Formula, Symmetry, Functional, Result
VO₂Te, C2/m, r²SCAN+U+rVV10, saturation magnetic polarisation Js 0.20 T; spin polarization at the Fermi level 25 %
FePdF₆, R3̄, r²SCAN+U, saturation magnetic polarisation Js 0.46 T
K2BaPuF8, I-4m2, r2SCAN, saturation magnetic polarisation Js 0.22 T
Tl₂ZnVF₆, Fm3̄m, r²SCAN+U, saturation magnetic polarisation Js 0.24 T
Cs₃NpO₂Cl₄, C2/c, r²SCAN+rVV10, saturation magnetic polarisation Js 0.074 T
RbCoScCl₆, C2, r²SCAN+U+rVV10, saturation magnetic polarisation Js 0.14 T
SrAg2NpCl8, P-1, r²SCAN+rVV10, saturation magnetic polarisation Js 0.11 T
Mn₃VS₆, R3, r2SCAN, saturation magnetic polarisation Js 0.92 T; spin polarization at the Fermi level 100 %
Gd₃CoGe₂, Pnma, r2SCAN, saturation magnetic polarisation Js 1.78 T; spin polarization at the Fermi level 82 %
Cr₂RhTe₄, Fdd2, r2SCAN, saturation magnetic polarisation Js 0.48 T; spin polarization at the Fermi level 95 %
La₂Zn₂In, Cmmm, r2SCAN, saturation magnetic polarisation Js 0.063 T; spin polarization at the Fermi level 1 %
CrFeZn₂, P4mm, r2SCAN, saturation magnetic polarisation Js 0.59 T; spin polarization at the Fermi level -33 %
Mn₄FeCo₁₀Si₅, R3̄m, r2SCAN, saturation magnetic polarisation Js 1.39 T; spin polarization at the Fermi level 100 %
RaZnAm2O5, I4/mcm, r2SCAN, saturation magnetic polarisation Js 1.05 T
PuNi₄, C2/m, r2SCAN, saturation magnetic polarisation Js 0.63 T; spin polarization at the Fermi level 67 %
La₄GaBiO, Cmcm, r²SCAN+rVV10, saturation magnetic polarisation Js 0.085 T; spin polarization at the Fermi level 33 %
UPd₅Al₂, I4/mmm, r2SCAN, saturation magnetic polarisation Js 0.23 T; spin polarization at the Fermi level 66 %
Zr2MnFe3, P63/mmc, r2SCAN, saturation magnetic polarisation Js 0.93 T; spin polarization at the Fermi level 3 %
Np₂H₂Br₃Cl, P3m1, r²SCAN+rVV10, saturation magnetic polarisation Js 0.25 T
Bi12O16F5, P-1, r2SCAN, saturation magnetic polarisation Js 0.022 T
Cs₂AgPuCl₆, Fm3̄m, r²SCAN+U, saturation magnetic polarisation Js 0.18 T
Ra₂MgReO₆, Fm3̄m, r2SCAN, saturation magnetic polarisation Js 0.084 T; spin polarization at the Fermi level 100 %
Ce₄AmO₁₀, I4/mmm, r2SCAN, saturation magnetic polarisation Js 0.29 T; spin polarization at the Fermi level 100 %
SrLa₃V₄O₁₆, P4̄m2, r2SCAN, saturation magnetic polarisation Js 0.032 T; spin polarization at the Fermi level -94 %
Fr₂EuCl₄, I4/mmm, r²SCAN+rVV10, saturation magnetic polarisation Js 0.30 T
GdY₃Fe₄O₁₂, Pm, r²SCAN+U, saturation magnetic polarisation Js 0.36 T
Y₄PdC₂, Cmcm, r2SCAN, saturation magnetic polarisation Js 0.14 T; spin polarization at the Fermi level 55 %
Hf4MnFe3, P4/mmm, r2SCAN, saturation magnetic polarisation Js 0.13 T; spin polarization at the Fermi level -40 %
Ba₄MnSn₃O₁₂, Im3̄m, r²SCAN+U, saturation magnetic polarisation Js 0.13 T
ZnCr₂F₁₂, P1̄, r²SCAN+U+rVV10, saturation magnetic polarisation Js 0.13 T
Cs₂PdPu₃O₁₂, C2/m, r2SCAN, saturation magnetic polarisation Js 0.15 T
MnFeZn, I4mm, r2SCAN, saturation magnetic polarisation Js 1.84 T; spin polarization at the Fermi level -35 %